Simulation summary

AlB2-type NbB2 in P6/mmm | r²SCAN | lattice constant a 3.103 Å | lattice constant c 3.319 Å | density 6.871 g/cm³ | mean distance to the nearest neighbour 2.008 Å | shortest distance from B to its first shell of neighbours 1.792 Å | longest distance from B to its first shell of neighbours 1.792 Å [experiment: a = 3.086, c = 3.306 Å (AlB2 type, X-ray diffraction), density = 7000 kg/m³, or 7 g/cm³ (hexagonal)]
ordered Zr₀.₅Ti₀.₅Ir₃ in Fm3̄m, cubic, +1.6% strain applied along the [001] axis | r²SCAN | volume 15.0 Å³/atom
Cs3TbF6 in Fm-3m | PBEsol+U | magnetic moment 0.60 μB/atom
ordered Cd₀.₃₇₅Mg₀.₆₂₅S₀.₅Se₀.₅ in P3m1, trigonal | GGA-PBEsol | hole mass (harmonic mean over directions) 0.422 m_e